Calculated properties

rev-vdW-DF2//r²SCAN+rVV10 predicts that the reaction O-H* + SnMe(NMe2)3 → O-SnMe(NMe2)2* + HNMe2 (first ligand exchange) on hydroxylated cubic bixbyite In2O3(111) with 3.4 bridging OH groups per nm² (cell cross-section 1.78 nm² parallel to the surface) (remark: not checked against measurements) has an adsorption energy before reaction (negative if bound) of -1.23 eV, a reaction energy (from the separated reactants to the separated products) of -0.87 eV, a reaction energy (from the separated reactants to the separated products, at the best site found) of -1.54 eV, a reaction energy (from the separated reactants to the adsorbed products, before desorption) of -1.65 eV and a desorption energy of the gaseous product of 0.78 eV.
r²SCAN+rVV10 predicts that the reaction O-Ti(NMe2)3* + H2O → O-Ti(NMe2)2(OH)* + HNMe2 (co-reactant's ligand exchange; following O-H* + Ti(NMe2)4 → O-Ti(NMe2)3* + HNMe2; the grafted Ti is bonded to two O of the surface) on hydroxylated monoclinic ZrO2(-111), with 4.5 bridging OH per nm² (1.33 nm² cell) (remark: not checked against measurements) has an adsorption energy before reaction (negative if bound) of -1.20 eV, a reaction energy (from the separated reactants to the separated products) of -0.59 eV, a reaction energy (from the separated reactants to the separated products, at the best site found) of -0.86 eV and a reaction energy (from the separated reactants to the adsorbed products, before desorption) of -0.50 eV.
RPBE//r²SCAN+rVV10 gives the reaction AlMe3 → AlMe2* + Me* (dissociative adsorption) on clean anatase TiO2 (101) surface (calculated in a cell of 1.16 square nanometers) (remark: not checked against measurements) an adsorption energy before reaction (negative if bound) of -0.39 eV, a reaction energy (from the separated reactants to the product) of -0.38 eV and a reaction energy (from the separated reactants to the product, at the best site found) of -0.34 eV.
rev-vdW-DF2//r²SCAN+rVV10 gives the reaction O-H* + WF6 → O-WF5* + HF (first ligand exchange) on α-quartz SiO2(0001) with 9.7 geminal silanols per nm² (1.44 nm² cell) (remark: not checked against measurements) an adsorption energy before reaction (negative if bound) of -0.24 eV, a reaction energy (from the separated reactants to the separated products) of 0.45 eV, a reaction energy (from the separated reactants to the separated products, at the best site found) of 0.39 eV, a reaction energy (from the separated reactants to the adsorbed products, before desorption) of 0.67 eV and a desorption energy of the gaseous product of -0.22 eV.
RPBE//r²SCAN+rVV10 predicts that the reaction Ta(NtBu)(NEt2)3 → Ta(NtBu)(NEt2)2* + NEt2* (dissociative adsorption) on bare α-Al2O3(0001) (calculated in a cell of 1.37 square nanometers) (remark: not checked against measurements) has an adsorption energy before reaction (negative if bound) of -0.32 eV, a reaction energy (from the separated reactants to the product) of 0.30 eV and a reaction energy (from the separated reactants to the product, at the best site found) of -0.34 eV.
HSE06-D3(BJ)//r²SCAN+rVV10 with a CCSD(T) cluster correction gives the reaction N-H* + AlH3(NMe3) → N-AlH2(NMe3)* + H2 (first ligand exchange) on β-Si3N4(0001) slab with 6.0 NH2 and 6.0 NH surface sites per nm² (calculated in a cell of 1.50 square nanometers) (remark: not checked against measurements) an adsorption energy before reaction (negative if bound) of -0.85 eV, a reaction energy (from the separated reactants to the separated products) of -1.18 eV, a reaction energy (from the separated reactants to the adsorbed products, before desorption) of -1.24 eV and a desorption energy of the gaseous product of 0.06 eV.
RPBE//r²SCAN+rVV10 gives the reaction C3H8(g) → CH(CH3)2* + H* (dissociative adsorption; CH(CH3)2 goes to the In atom and H to the N atom) at two bonded surface atoms (bare In and bare N) on unpassivated clean InN(11-20) surface (cell cross-section 1.40 nm² parallel to the surface) (remark: not checked against measurements) an adsorption energy before reaction (negative if bound) of 0.25 eV and a reaction energy (from the separated reactants to the product, at the best site found) of -0.29 eV.
r²SCAN+rVV10 gives the reaction Zr(NMe2)4 → Zr(NMe2)3* + NMe2* (dissociative adsorption) on clean w-ZnO(10-10) (cell cross-section 1.34 nm² parallel to the surface) (remark: not checked against measurements) an adsorption energy before reaction (negative if bound) of -4.16 eV, a reaction energy (from the separated reactants to the product) of -4.00 eV and a reaction energy (from the separated reactants to the product, at the best site found) of -4.45 eV.